First-principles data

formula  space group  functional  Debye temperature ΘD from the average sound velocity [K]
NaLiTaNbO6  R3  MACE-MPA-0 (machine-learned potential)  460.5
InGaN2  P-4m2  DFT-r2SCAN  479.1
SiGeN2O  P21  DFT-r2SCAN  654.4
Re2SbS2  P21/m  MACE-MPA-0 (machine-learned potential)  265.6
HfZrGeSiO8  I-4  MACE-MPA-0 (machine-learned potential)  563.8
Na2K2HCl3  I4/mmm  MACE-MPA-0 (machine-learned potential)  263.6
GaAl2InO6  R3  DFT-PBEsol  656.7
YSc2AlN4  Pmmm  DFT (LDA)  808.2
Cu5Ag3  I4/mmm  PET-MAD-S 1.6 (machine-learned potential)  302.5
In4Si3GeO14  R-3m  SevenNet-0+D3(BJ) (machine-learned potential)  567.0
NiIr  P4/mmm  DFT-PBE  401.6
SnSi  F-43m  PET-MAD-S 1.6 (machine-learned potential)  273.8